DFT results

Ca₂MoO₅ [C2] / DFT-HSE06 / shortest distance from Ca to its first shell of neighbours 2.271 Å / longest distance from Ca to its first shell of neighbours 2.640 Å